formula; space group; system; theory; calculated energy band gap [eV]
AcScTeO6; P312, #149; ε_[0001] = -2%, uniaxial; HSE06; 4.9
Ti3AlB; Pm-3m, #221; -; HSE06; 0.0
Hf2PdN; P63/mmc; -; PBEsol+DMFT; 0.0
LiCdSeCl; R3m, #160; lattice parameters set to LiMgSeCl values; HSE06; 2.6